Q: What does r²SCAN give for Ir1 Ni2 Zn8 (Cmmm)?
A: The DOS at the Fermi level is 0.39 per eV per atom.